DFT results

C2H5(ads) on CO-precovered Ir(111) with a CO areal density of 7.8 × 10^14 cm⁻², slab area 1.03 × 10⁻¹⁴ cm² per cell / rev-vdW-DF2 (remark: this method missed its lab check on clean surfaces; the layer rearranges into a higher form than its reference, and a lower one may exist) / formation energy (reference species: CH4(g), H2(g)) 1.30 eV / change in adsorbate binding energy from the clean surface (positive = weakened, negative = strengthened) 0.52 eV
O vacancy near the polar 4H-SiC/SiO2 interfaces (model 3), 2.7 Å into the amorphous SiO2 from interface 1, the Si face, (0001), of 4H-SiC against SiO2, at a site bonded to 2 Si, Fermi level at the VBM of 4H-SiC, against O2 molecules / HISS (remark: one site in one model; not checked against measurements) / formation energy (q = +2) 3.67 eV / formation energy (q = +1) 5.16 eV / formation energy (q = 0) 5.62 eV
CHCHCCHCHCHC on the (100) surface of rhodium / optB88-vdW//rev-vdW-DF2 (remark: the same calculation in rev-vdW-DF2 missed its lab check) / formation energy (reference species: CH4(g), H2(g)) 5.92 eV
CH3O adsorbed on Mo(110) precovered with 2.9 (CH3)3CN per nm², 1.75 nm² cell / optB88-vdW//rev-vdW-DF2 (remark: the same calculation in rev-vdW-DF2 missed its lab check on clean surfaces) / reaction energy to form it from the gases CH4, H2O and H2 -0.32 eV